Calculated properties

amorphous In-Ga mixed oxide with a molar In-to-Ga ratio of 1:2, O atom (neighbours Ga at 1.80 Å (which has 4 O), Ga at 1.86 Å (4 O), In at 2.22 Å (5 O)), non-defective cell, melt-quench realization 8, spectrum broadened by 1 eV, photon energies calibrated using the experimental ZnO peak by r2SCAN with a full core hole (remark: such values missed their lab check; a learned potential made the glass) → O K-edge XANES onset energy at σ = 0.25 Mb 532.35 eV, normalized first moment of the O K-edge XAS spectrum over 528–548 eV 538.78 eV, location of the 1st of 2 maxima in the O K-edge absorption cross-section 533.8 eV, absorption peak position E_peak at the O K edge (peak 2 of 2) 537.7 eV
amorphous InGaZnO_x (In/Ga/Zn molar ratio 10/1/1), O atom (neighbours Ga at 1.84 Å (which has 4 O), In at 2.02 Å (6 O), In at 2.10 Å (6 O); 2.98 Å from the defect) at an O vacancy (charge 0; the missing O was bonded to 2 Ga and 1 Zn; nearest metals Ga at 1.5 Å, Ga at 1.7 Å, Zn at 2.1 Å, Ga at 3.2 Å and In at 3.5 Å), spectrum broadened by 1 eV, photon energies calibrated using the experimental ZnO peak by LAK with a full core hole on r2SCAN geometries (remark: such values missed their lab check; a learned potential made the glass; it may ionize in a larger cell) → O K-edge XANES onset energy at σ = 0.25 Mb 532.11 eV, normalized first moment of the O K-edge XAS spectrum over 528–548 eV 538.83 eV, location of the 1st of 2 maxima in the O K-edge absorption cross-section 533.6 eV, absorption peak position E_peak at the O K edge (peak 2 of 2) 538.1 eV
amorphous In-Ga-Zn oxide (In:Ga:Zn = 1:1:2), mean spectrum of 64 random O atoms, defect-free, 1 eV broadening, energy scale calibrated to ZnO's measured peak by LAK with a full core hole on r2SCAN geometries (remark: such values missed their lab check; a learned potential made the glass) → O K-edge XANES onset energy at σ = 0.25 Mb 531.92 eV, normalized first moment of the O K-edge XAS spectrum over 528–548 eV 538.51 eV, photon energy hν of the single maximum in the O K-edge photoabsorption cross-section 534.4 eV
amorphous Ga-Zn mixed oxide with a molar Ga-to-Zn ratio of 5:1, O atom (neighbours Ga at 1.88 Å (which has 4 O), Ga at 1.98 Å (4 O), Zn at 2.00 Å (4 O)), non-defective cell, melt-quench realization 8, spectrum broadened by 1 eV, photon energies calibrated using the experimental ZnO peak by LAK with a full core hole on r2SCAN geometries (remark: such values missed their lab check; a learned potential made the glass) → O K-edge XANES onset energy at σ = 0.25 Mb 532.31 eV, normalized first moment of the O K-edge XAS spectrum over 528–548 eV 538.45 eV, location of the 1st of 3 maxima in the O K-edge absorption cross-section 534.0 eV, absorption peak position E_peak at the O K edge (peak 2 of 3) 538.5 eV, energy position of peak 3 of 3 in the O K-edge absorption spectrum 543.6 eV
amorphous InGaZnO_x (In/Ga/Zn molar ratio 2/2/1), O atom (neighbours Ga at 1.89 Å (which has 4 O), In at 2.13 Å (5 O), In at 2.27 Å (5 O), In at 2.32 Å (5 O)), non-defective cell, melt-quench realization 7, spectrum broadened by 1 eV, photon energies calibrated using the experimental ZnO peak by r2SCAN with half a core hole (remark: such values missed their lab check; a learned potential made the glass) → O K-edge XANES onset energy at σ = 0.25 Mb 531.85 eV, normalized first moment of the O K-edge XAS spectrum over 528–548 eV 538.74 eV, location of the 1st of 4 maxima in the O K-edge absorption cross-section 534.2 eV, absorption peak position E_peak at the O K edge (peak 2 of 4) 537.8 eV, energy position of peak 3 of 4 in the O K-edge absorption spectrum 540.0 eV, energy of the 4th of 4 peaks in the oxygen K-edge X-ray absorption spectrum 545.6 eV
amorphous In-Zn mixed oxide with a molar In-to-Zn ratio of 1:3, O atom (neighbours Zn at 1.89 Å (which has 3 O), Zn at 2.06 Å (4 O), Zn at 2.06 Å (4 O), In at 2.25 Å (5 O); 1.57 Å from the defect) at an O vacancy (charge +2; the missing O was bonded to 1 In and 3 Zn; nearest metals Zn at 2.1 Å, Zn at 2.1 Å, In at 2.5 Å, Zn at 2.8 Å and In at 3.3 Å), spectrum broadened by 1 eV, photon energies calibrated using the experimental ZnO peak by LAK with a full core hole on r2SCAN geometries (remark: such values missed their lab check; a learned potential made the glass) → O K-edge XANES onset energy at σ = 0.25 Mb 531.84 eV, normalized first moment of the O K-edge XAS spectrum over 528–548 eV 538.37 eV, location of the 1st of 4 maxima in the O K-edge absorption cross-section 533.6 eV, absorption peak position E_peak at the O K edge (peak 2 of 4) 536.1 eV, energy position of peak 3 of 4 in the O K-edge absorption spectrum 540.5 eV, energy of the 4th of 4 peaks in the oxygen K-edge X-ray absorption spectrum 544.2 eV
amorphous In-Ga mixed oxide with a molar In-to-Ga ratio of 1:5, O atom (neighbours Ga at 1.81 Å (which has 4 O), Ga at 2.03 Å (6 O), In at 2.20 Å (5 O)), non-defective cell, melt-quench realization 1, spectrum broadened by 1 eV, photon energies calibrated using the experimental ZnO peak by r2SCAN with half a core hole (remark: such values missed their lab check; a learned potential made the glass) → O K-edge XANES onset energy at σ = 0.25 Mb 532.13 eV, normalized first moment of the O K-edge XAS spectrum over 528–548 eV 539.04 eV, location of the 1st of 3 maxima in the O K-edge absorption cross-section 535.2 eV, absorption peak position E_peak at the O K edge (peak 2 of 3) 539.2 eV, energy position of peak 3 of 3 in the O K-edge absorption spectrum 543.2 eV
amorphous In-Zn mixed oxide with a molar In-to-Zn ratio of 2:1, O atom (neighbours In at 2.07 Å (which has 5 O), In at 2.19 Å (6 O), In at 2.29 Å (6 O), In at 2.40 Å (6 O)), non-defective cell, melt-quench realization 5, spectrum broadened by 1 eV, photon energies calibrated using the experimental ZnO peak by LAK with a full core hole on r2SCAN geometries (remark: such values missed their lab check; a learned potential made the glass) → O K-edge XANES onset energy at σ = 0.25 Mb 530.55 eV, normalized first moment of the O K-edge XAS spectrum over 528–548 eV 538.14 eV, location of the 1st of 3 maxima in the O K-edge absorption cross-section 533.0 eV, absorption peak position E_peak at the O K edge (peak 2 of 3) 537.9 eV, energy position of peak 3 of 3 in the O K-edge absorption spectrum 539.5 eV
underdense amorphous InGaZnO₄ of density 5.53 g/cm³, O atom (neighbours Ga at 1.83 Å (which has 4 O), Ga at 1.86 Å (4 O), In at 2.25 Å (6 O)), non-defective cell, melt-quench realization 5, spectrum broadened by 1 eV, photon energies calibrated using the experimental ZnO peak by r2SCAN with a full core hole (remark: such values missed their lab check; a learned potential made the glass) → O K-edge XANES onset energy at σ = 0.25 Mb 532.37 eV, normalized first moment of the O K-edge XAS spectrum over 528–548 eV 538.71 eV, location of the 1st of 4 maxima in the O K-edge absorption cross-section 534.6 eV, absorption peak position E_peak at the O K edge (peak 2 of 4) 538.9 eV, energy position of peak 3 of 4 in the O K-edge absorption spectrum 541.9 eV, energy of the 4th of 4 peaks in the oxygen K-edge X-ray absorption spectrum 544.3 eV
amorphous Ga2O3, O atom (of a hydroxyl; neighbours Ga at 1.87 Å (which has 4 O), Ga at 1.98 Å (5 O); H at 0.967 Å; 0.97 Å from the defect) at interstitial H (charge +1; as a hydroxyl; nearest metals Ga at 2.4 Å, Ga at 2.4 Å, Ga at 2.8 Å, Ga at 3.0 Å and Ga at 3.3 Å), 1 eV broadening, energy scale calibrated to ZnO's measured peak by LAK with a full core hole on r2SCAN geometries (remark: such values missed their lab check; a learned potential made the glass) → O K-edge XANES onset energy at σ = 0.25 Mb 534.14 eV, normalized first moment of the O K-edge XAS spectrum over 528–548 eV 539.79 eV, location of the 1st of 3 maxima in the O K-edge absorption cross-section 535.5 eV, absorption peak position E_peak at the O K edge (peak 2 of 3) 537.8 eV, energy position of peak 3 of 3 in the O K-edge absorption spectrum 541.0 eV
amorphous In-Ga-Zn oxide (In:Ga:Zn = 2:1:3), O atom (neighbours Ga at 1.89 Å (which has 5 O), Zn at 1.96 Å (4 O), Zn at 2.02 Å (4 O)), defect-free, quenched sample 1, 1 eV broadening, energy scale calibrated to ZnO's measured peak by LAK with a full core hole on r2SCAN geometries (remark: such values missed their lab check; a learned potential made the glass) → O K-edge XANES onset energy at σ = 0.25 Mb 531.94 eV, normalized first moment of the O K-edge XAS spectrum over 528–548 eV 538.33 eV, location of the 1st of 3 maxima in the O K-edge absorption cross-section 533.7 eV, absorption peak position E_peak at the O K edge (peak 2 of 3) 535.8 eV, energy position of peak 3 of 3 in the O K-edge absorption spectrum 544.3 eV
amorphous Ga-Zn mixed oxide with a molar Ga-to-Zn ratio of 2:1, mean spectrum of 8 random O atoms, non-defective cell, melt-quench realization 7, spectrum broadened by 1 eV, photon energies calibrated using the experimental ZnO peak by r2SCAN with a full core hole (remark: such values missed their lab check; a learned potential made the glass) → O K-edge XANES onset energy at σ = 0.25 Mb 532.73 eV, normalized first moment of the O K-edge XAS spectrum over 528–548 eV 538.85 eV, photon energy hν of the single maximum in the O K-edge photoabsorption cross-section 534.8 eV
amorphous InGaZnO_x (In/Ga/Zn molar ratio 2/1/2), O atom (neighbours Zn at 1.95 Å (which has 4 O), Zn at 2.00 Å (4 O), Zn at 2.03 Å (5 O), In at 2.10 Å (5 O)), non-defective cell, melt-quench realization 5, spectrum broadened by 1 eV, photon energies calibrated using the experimental ZnO peak by LAK with a full core hole on r2SCAN geometries (remark: such values missed their lab check; a learned potential made the glass) → O K-edge XANES onset energy at σ = 0.25 Mb 532.00 eV, normalized first moment of the O K-edge XAS spectrum over 528–548 eV 538.63 eV, location of the 1st of 2 maxima in the O K-edge absorption cross-section 534.6 eV, absorption peak position E_peak at the O K edge (peak 2 of 2) 539.5 eV
amorphous In-Ga-Zn oxide (In:Ga:Zn = 1:4:1), O atom (neighbours Ga at 1.85 Å (which has 4 O), Ga at 1.91 Å (5 O), Ga at 2.05 Å (5 O); 2.34 Å from the defect) at an O vacancy (charge +2; the missing O was bonded to 1 In and 2 Ga; nearest metals Ga at 2.1 Å, Ga at 2.3 Å, Ga at 2.5 Å, In at 2.9 Å and Ga at 2.9 Å), 1 eV broadening, energy scale calibrated to ZnO's measured peak by r2SCAN with a full core hole (remark: such values missed their lab check; a learned potential made the glass) → O K-edge XANES onset energy at σ = 0.25 Mb 532.30 eV, normalized first moment of the O K-edge XAS spectrum over 528–548 eV 538.79 eV, location of the 1st of 3 maxima in the O K-edge absorption cross-section 534.2 eV, absorption peak position E_peak at the O K edge (peak 2 of 3) 538.0 eV, energy position of peak 3 of 3 in the O K-edge absorption spectrum 540.4 eV
amorphous InGaZnO_x (In/Ga/Zn molar ratio 1/2/1), O atom (neighbours Ga at 1.90 Å (which has 5 O), Ga at 1.92 Å (4 O), Zn at 2.08 Å (4 O), Zn at 2.31 Å (4 O)), quench 8, defect-free, rearranged to lower energy, 1 eV broadening, energies calibrated to expt. ZnO peak by r2SCAN with half a core hole (remark: such values missed their lab check; a learned potential made the glass) → O K-edge XANES onset energy at σ = 0.25 Mb 532.62 eV, normalized first moment of the O K-edge XAS spectrum over 528–548 eV 538.70 eV, location of the 1st of 2 maxima in the O K-edge absorption cross-section 534.9 eV, absorption peak position E_peak at the O K edge (peak 2 of 2) 538.2 eV
amorphous InGaZnO_x (In/Ga/Zn molar ratio 3/1/1), mean spectrum of 64 random O atoms, pristine, broadened by 1 eV, energies aligned to the experimental peak of ZnO by r2SCAN with half a core hole (remark: such values missed their lab check; a learned potential made the glass) → O K-edge XANES onset energy at σ = 0.25 Mb 531.61 eV, normalized first moment of the O K-edge XAS spectrum over 528–548 eV 538.61 eV, location of the 1st of 2 maxima in the O K-edge absorption cross-section 534.0 eV, absorption peak position E_peak at the O K edge (peak 2 of 2) 538.1 eV
amorphous In-Ga mixed oxide with a molar In-to-Ga ratio of 1:1, O atom (of a hydroxyl; neighbours In at 2.18 Å (which has 5 O), In at 2.18 Å (6 O), In at 2.39 Å (6 O); H at 0.976 Å; 0.98 Å from the defect) at interstitial H (charge +1; as a hydroxyl; nearest metals In at 2.5 Å, In at 2.6 Å, In at 2.7 Å, Ga at 2.8 Å and Ga at 2.8 Å), spectrum broadened by 1 eV, photon energies calibrated using the experimental ZnO peak by r2SCAN with a full core hole (remark: such values missed their lab check; a learned potential made the glass; includes a lasting rearrangement of the glass) → O K-edge XANES onset energy at σ = 0.25 Mb 533.61 eV, normalized first moment of the O K-edge XAS spectrum over 528–548 eV 539.24 eV, location of the 1st of 2 maxima in the O K-edge absorption cross-section 535.8 eV, absorption peak position E_peak at the O K edge (peak 2 of 2) 539.5 eV
amorphous InGaZnO_x (In/Ga/Zn molar ratio 5/1/6), O atom (neighbours Zn at 1.93 Å (which has 4 O), Zn at 1.94 Å (4 O), Ga at 2.02 Å (5 O), In at 2.25 Å (6 O)), non-defective cell, melt-quench realization 6, spectrum broadened by 1 eV, photon energies calibrated using the experimental ZnO peak by LAK with a full core hole on r2SCAN geometries (remark: such values missed their lab check; a learned potential made the glass) → O K-edge XANES onset energy at σ = 0.25 Mb 532.18 eV, normalized first moment of the O K-edge XAS spectrum over 528–548 eV 538.56 eV, location of the 1st of 2 maxima in the O K-edge absorption cross-section 534.8 eV, absorption peak position E_peak at the O K edge (peak 2 of 2) 537.5 eV
amorphous InGaZnO_x (In/Ga/Zn molar ratio 1/3/2), O atom (neighbours Zn at 1.98 Å (which has 4 O), Zn at 2.02 Å (5 O), Ga at 2.03 Å (5 O), In at 2.07 Å (4 O)), non-defective cell, melt-quench realization 7, spectrum broadened by 1 eV, photon energies calibrated using the experimental ZnO peak by r2SCAN with a full core hole (remark: such values missed their lab check; a learned potential made the glass) → O K-edge XANES onset energy at σ = 0.25 Mb 532.09 eV, normalized first moment of the O K-edge XAS spectrum over 528–548 eV 538.85 eV, location of the 1st of 4 maxima in the O K-edge absorption cross-section 535.1 eV, absorption peak position E_peak at the O K edge (peak 2 of 4) 538.3 eV, energy position of peak 3 of 4 in the O K-edge absorption spectrum 540.0 eV, energy of the 4th of 4 peaks in the oxygen K-edge X-ray absorption spectrum 543.5 eV
amorphous Ga-Zn oxide (Ga:Zn = 1:2), O atom (of a hydroxyl; neighbours Ga at 1.92 Å (which has 4 O), Zn at 2.08 Å (4 O), Zn at 2.22 Å (5 O); H at 0.970 Å; 0.97 Å from the defect) at interstitial H (charge +1; as a hydroxyl; nearest metals Ga at 2.4 Å, Zn at 2.5 Å, Zn at 2.6 Å, Ga at 2.8 Å and Zn at 3.1 Å), 1 eV broadening, energy scale calibrated to ZnO's measured peak by r2SCAN with a full core hole (remark: such values missed their lab check; a learned potential made the glass) → O K-edge XANES onset energy at σ = 0.25 Mb 534.07 eV, normalized first moment of the O K-edge XAS spectrum over 528–548 eV 539.09 eV, photon energy hν of the single maximum in the O K-edge photoabsorption cross-section 536.4 eV
amorphous In-Ga oxide (In:Ga = 2:1), O atom (neighbours Ga at 1.84 Å (which has 4 O), In at 2.10 Å (5 O), In at 2.11 Å (5 O)), defect-free, quenched sample 8, 1 eV broadening, energy scale calibrated to ZnO's measured peak by r2SCAN with a full core hole (remark: such values missed their lab check; a learned potential made the glass) → O K-edge XANES onset energy at σ = 0.25 Mb 532.14 eV, normalized first moment of the O K-edge XAS spectrum over 528–548 eV 538.37 eV, location of the 1st of 2 maxima in the O K-edge absorption cross-section 533.9 eV, absorption peak position E_peak at the O K edge (peak 2 of 2) 535.6 eV
amorphous In-Ga-Zn oxide (In:Ga:Zn = 2:3:1), O atom (neighbours Ga at 1.88 Å (which has 4 O), Ga at 1.88 Å (4 O), Ga at 1.89 Å (5 O)), defect-free, quenched sample 3, 1 eV broadening, energy scale calibrated to ZnO's measured peak by r2SCAN with half a core hole (remark: such values missed their lab check; a learned potential made the glass) → O K-edge XANES onset energy at σ = 0.25 Mb 532.95 eV, normalized first moment of the O K-edge XAS spectrum over 528–548 eV 539.31 eV, location of the 1st of 2 maxima in the O K-edge absorption cross-section 535.3 eV, absorption peak position E_peak at the O K edge (peak 2 of 2) 537.3 eV
amorphous Ga-Zn mixed oxide with a molar Ga-to-Zn ratio of 1:1, O atom (of a hydroxyl; neighbours Ga at 1.89 Å (which has 4 O), Ga at 1.92 Å (4 O); H at 0.982 Å; 0.98 Å from the defect) at interstitial H (charge +1; as a hydroxyl; nearest metals Ga at 2.4 Å, Ga at 2.5 Å, Ga at 2.6 Å, Zn at 2.9 Å and Zn at 3.1 Å), spectrum broadened by 1 eV, photon energies calibrated using the experimental ZnO peak by LAK with a full core hole on r2SCAN geometries (remark: such values missed their lab check; a learned potential made the glass; includes a lasting rearrangement of the glass) → O K-edge XANES onset energy at σ = 0.25 Mb 534.49 eV, normalized first moment of the O K-edge XAS spectrum over 528–548 eV 539.74 eV, location of the 1st of 2 maxima in the O K-edge absorption cross-section 537.1 eV, absorption peak position E_peak at the O K edge (peak 2 of 2) 538.7 eV
amorphous In-Ga-Zn oxide (In:Ga:Zn = 5:1:3), O atom (neighbours Zn at 1.93 Å (which has 4 O), In at 2.15 Å (6 O), In at 2.17 Å (5 O), In at 2.22 Å (5 O)), defect-free, quenched sample 2, 1 eV broadening, energy scale calibrated to ZnO's measured peak by r2SCAN with half a core hole (remark: such values missed their lab check; a learned potential made the glass) → O K-edge XANES onset energy at σ = 0.25 Mb 531.46 eV, normalized first moment of the O K-edge XAS spectrum over 528–548 eV 538.57 eV, location of the 1st of 3 maxima in the O K-edge absorption cross-section 534.7 eV, absorption peak position E_peak at the O K edge (peak 2 of 3) 537.6 eV, energy position of peak 3 of 3 in the O K-edge absorption spectrum 539.8 eV